Simulation summary

Q: What does PBEsol give for interstitial O at the Σ3 (111)[1-10] symmetric tilt grain boundary in diamond-cubic Si (charge 0e, solute coverage 1/1.16 nm⁻²) (remark: not checked against measurements)?
A: The E$_{seg}$ at the most stable segregation site, relative to an interstitial site in bulk Si (negative if bound) is 0.00 eV.